Computed values

When MnTi3P6O24 (R3) is calculated with HSE06, the theoretical direct band gap is 0.60 eV.

When LaSc2Cu9 (P63/mmc) is calculated with r²SCAN, the imaginary part of the interband dielectric function at 0.5 eV is 111, the imaginary part of the interband dielectric function at 0.75 eV is 69, the imaginary part of the interband dielectric function at 1 eV is 42, the imaginary part of the interband dielectric function at 1.25 eV is 26, the imaginary part of the interband dielectric function at 1.5 eV is 20 and the imaginary part of the interband dielectric function at 2 eV is 11.

When CsGaAl2I8 (R-3) is calculated with r²SCAN+rVV10, the size of the Ga NMR quadrupolar coupling C_Q is 0.747 MHz, the frequency of the uppermost Ga NQR line is 0.374 MHz, the electric field gradient V_zz at Al is -0.26 ×10²¹ V/m², the EFG asymmetry parameter η at the Al site is 0.00, the size of the Al NMR quadrupolar coupling C_Q is 0.926 MHz and the frequency of the uppermost Al NQR line is 0.278 MHz.

When PdBa3P (P21/c) is calculated with r²SCAN+rVV10, the 5p orbital population per Ba atom (occupied states) is 6.0, the E_F-referenced center of mass of the occupied Ba 5p partial DOS is -14.10 eV, the 4d orbital population per Pd atom (occupied states) is 9.7, the E_F-referenced center of mass of the occupied Pd 4d partial DOS is -2.72 eV, the 3p orbital population per P atom (occupied states) is 4.9 and the E_F-referenced center of mass of the occupied P 3p partial DOS is -1.93 eV.